{"compound": "InGa2Al3N6", "space_group": "Cm", "system": "C substituting for N (next to 1 Al, 1 Ga and 2 In), 1 in 18", "method": "revTPSS", "total spin moment per cell [μ_B]": 0.994, "highest spin magnetic moment among all atomic sites [μ_B]": 0.281}
{"compound": "monoclinic ordered MgGe0.5Si0.5N2", "space_group": "Pc", "system": "neutral Mg vacancy (V(Mg)) (site 1 of 2), simulation box of 32 atoms", "method": "PBEsol", "total spin moment per cell [μ_B]": 2, "highest spin magnetic moment among all atomic sites [μ_B]": 0.285}
{"compound": "monoclinic SnSi2O6", "space_group": "C2", "system": "Sb at the Sn position (Sb(Sn)), 1 in every 4 substituted", "method": "PBEsol", "total spin moment per cell [μ_B]": 1, "highest spin magnetic moment among all atomic sites [μ_B]": 0.220}
{"compound": "KBBF (KBe2BO3F2)", "space_group": "R32", "system": "neutral Be vacancy, 36-atom cell", "method": "PBEsol", "total spin moment per cell [μ_B]": 2, "highest spin magnetic moment among all atomic sites [μ_B]": 0.371}
{"compound": "ferroelectric lithium metatantalate", "space_group": "R3c", "system": "neutral Li self-interstitial (Li(i)), simulation box of 40 atoms", "method": "PBE", "remark": "doubtful", "total spin moment per cell [μ_B]": 0.200, "highest spin magnetic moment among all atomic sites [μ_B]": 0.020}
{"compound": "tetragonal CaLaAlO4", "space_group": "I4mm", "system": "Zn at the Al position (Zn(Al)), 1 in every 5 substituted", "method": "LDA", "total spin moment per cell [μ_B]": 1, "highest spin magnetic moment among all atomic sites [μ_B]": 0.125}
{"compound": "InAl2P2As", "space_group": "P3m1", "system": "neutral As vacancy, 24-atom cell", "method": "rSCAN", "remark": "doubtful: the moment doesn't fit the electron count, so bands are partly filled on this k-mesh", "total spin moment per cell [μ_B]": 0.778, "highest spin magnetic moment among all atomic sites [μ_B]": 0.095}
{"compound": "trigonal HfSnS2Se2", "space_group": "P3m1", "system": "neutral antisite Sn on the S sublattice (Sn(S)) (next to 3 Sn), simulation box of 24 atoms", "method": "PBE+D3(BJ)", "remark": "doubtful", "total spin moment per cell [μ_B]": 0.418, "highest spin magnetic moment among all atomic sites [μ_B]": 0.048}
{"compound": "cubic Hf5SiN8", "space_group": "F-43m", "system": "Al at the Hf position (Al(Hf)) (6-fold site), dopant: Al, 10%", "method": "PBEsol", "remark": "doubtful: the moment doesn't fit the electron count, so bands are partly filled on this k-mesh", "total spin moment per cell [μ_B]": 0.667, "highest spin magnetic moment among all atomic sites [μ_B]": 0.065}
{"compound": "orthorhombic InVO4 (indium orthovanadate)", "space_group": "Cmcm", "system": "Sn at the In position (Sn(In)), dopant: Sn, 16.7%", "method": "PBE", "remark": "doubtful", "total spin moment per cell [μ_B]": 1}
{"compound": "InGa3AlP5", "space_group": "R3m", "system": "neutral In-on-P antisite (site 3 of 5), 40-atom cell", "method": "r2SCAN+D3(BJ)-ATM", "remark": "doubtful", "total spin moment per cell [μ_B]": 0.222, "highest spin magnetic moment among all atomic sites [μ_B]": 0.018}
{"compound": "Na4Li2MnBrCl7", "space_group": "Pmm2", "system": "far pair", "method": "PBE", "total spin moment per cell [μ_B]": 10, "highest spin magnetic moment among all atomic sites [μ_B]": 4.368, "pair binding energy (negative = bound) [eV]": 0.013}
{"compound": "BiSbSeTe2", "system": "As at the Se position (As(Se)) in a sheet, 1 in every 4 substituted", "method": "PBE", "remark": "doubtful: the moment doesn't fit the electron count, so bands are partly filled on this k-mesh", "total spin moment per cell [μ_B]": 0.686, "highest spin magnetic moment among all atomic sites [μ_B]": 0.092}
{"compound": "trigonal Ge5Si", "space_group": "P-3m1", "system": "In at the Ge position (In(Ge)) (site 3 of 5), dopant: In, 10%", "method": "BLYP", "remark": "doubtful", "total spin moment per cell [μ_B]": 0.114, "highest spin magnetic moment among all atomic sites [μ_B]": 0.029}
{"compound": "monoclinic LiCdPO4", "space_group": "C2", "system": "Ag at the Cd position (Ag(Cd)), (110)-oriented, in-plane biaxial strain of +1.6%, 1 of 5 sites doped", "method": "PBEsol", "total spin moment per cell [μ_B]": 1, "highest spin magnetic moment among all atomic sites [μ_B]": 0.359}
{"compound": "InGa5N6", "space_group": "Cm", "system": "neutral N vacancy (site 1 of 6), 36-atom cell", "method": "LDA", "remark": "doubtful", "total spin moment per cell [μ_B]": 0.327, "highest spin magnetic moment among all atomic sites [μ_B]": 0.032}
{"compound": "hexagonal ordered InTe0.5Se0.5", "space_group": "P63mc", "system": "Cd at the In position (Cd(In)) (next to 1 In and 3 Se), 1 in every 16 substituted", "method": "HSEsol", "remark": "doubtful", "total spin moment per cell [μ_B]": 0.500, "highest spin magnetic moment among all atomic sites [μ_B]": 0.066}
{"compound": "tetragonal ZrO2 (zirconium oxide)", "space_group": "P42/nmc", "system": "Ta at the Zr position (Ta(Zr)), dopant: Ta, 25%", "method": "vdW-DF2", "total spin moment per cell [μ_B]": 0.949, "highest spin magnetic moment among all atomic sites [μ_B]": 0.601}
{"compound": "α-beryllium diiodide", "system": "B at the Be position (B(Be)), dopant: B, 10%", "method": "HSE06", "remark": "doubtful", "total spin moment per cell [μ_B]": 1}
{"compound": "ilmenite-type magnesium metastannate", "system": "Cu at the Mg position (Cu(Mg)), 1 in every 8 substituted", "method": "PBE+D3(BJ)", "total spin moment per cell [μ_B]": 0.999, "highest spin magnetic moment among all atomic sites [μ_B]": 0.630}
{"compound": "rhombohedral LaSc2RuO6", "space_group": "R3", "system": "Sn at the Ru position (Sn(Ru)), 1 in every 4 substituted", "method": "r²SCAN", "total spin moment per cell [μ_B]": 2, "highest spin magnetic moment among all atomic sites [μ_B]": 0.425}
{"compound": "ScAlO3", "space_group": "R3c", "system": "Sn substituting for Al, 1 in 8", "method": "r²SCAN", "total spin moment per cell [μ_B]": 0.999, "highest spin magnetic moment among all atomic sites [μ_B]": 0.263}
{"compound": "cubic CaMgFeH6", "space_group": "F-43m", "system": "Al at the Fe position (Al(Fe)), 1 in every 4 substituted", "method": "HSE06", "remark": "doubtful", "total spin moment per cell [μ_B]": 0.000, "highest spin magnetic moment among all atomic sites [μ_B]": 0.000}
{"compound": "W2SSe3", "space_group": "P3m1", "system": "Br substituting for S, 1 in 4", "method": "PBE+D3(BJ)", "remark": "doubtful", "total spin moment per cell [μ_B]": 0.102, "highest spin magnetic moment among all atomic sites [μ_B]": 0.025}
{"compound": "monoclinic HfCoNiSi2", "space_group": "C2/m", "system": "Zn at the Co position (Zn(Co)), 1 in every 6 substituted", "method": "r²SCAN", "remark": "doubtful", "total spin moment per cell [μ_B]": 4.289}
{"compound": "Rb2ZnNiCl6", "space_group": "P-3", "system": "Cs substituting for Rb, 1 in 6", "method": "r²SCAN", "total spin moment per cell [μ_B]": 5.999, "highest spin magnetic moment among all atomic sites [μ_B]": 1.578}
{"compound": "Cd3MnTe4", "space_group": "Pmm2", "system": "Bi substituting for Te (next to 3 Cd and 1 Mn), 1 in 16", "method": "PBEsol", "total spin moment per cell [μ_B]": 1, "highest spin magnetic moment among all atomic sites [μ_B]": 4.098}
{"compound": "monoclinic NbCl4 (niobium(IV) chloride)", "space_group": "C2/m", "system": "Se at the Cl position (Se(Cl)) (site 1 of 3), 1 in every 24 substituted", "method": "vdW-DF-cx", "total spin moment per cell [μ_B]": 1, "highest spin magnetic moment among all atomic sites [μ_B]": 0.663}
{"compound": "cubic Ge3N4 (germanium(IV) nitride)", "space_group": "I-43d", "system": "C at the N position (C(N)), 1 in every 16 substituted", "method": "PBEsol", "total spin moment per cell [μ_B]": 1, "highest spin magnetic moment among all atomic sites [μ_B]": 0.398}
{"compound": "rhombohedral NaYS2 (sodium yttrium sulfide)", "space_group": "R-3m", "system": "neutral Y vacancy (V(Y)), simulation box of 28 atoms", "method": "PBE", "remark": "doubtful: the moment doesn't fit the electron count, so bands are partly filled on this k-mesh", "total spin moment per cell [μ_B]": 2.809, "highest spin magnetic moment among all atomic sites [μ_B]": 0.196}
{"compound": "HfZrGe2O8", "space_group": "I-4", "system": "neutral Ge vacancy (site 1 of 2), 24-atom cell", "method": "PBE", "total spin moment per cell [μ_B]": 4}
{"compound": "pyrite-type CdS2", "space_group": "Pa-3", "system": "Br at the S position (Br(S)), 1 in every 16 substituted", "method": "PBEsol", "remark": "doubtful", "total spin moment per cell [μ_B]": 1}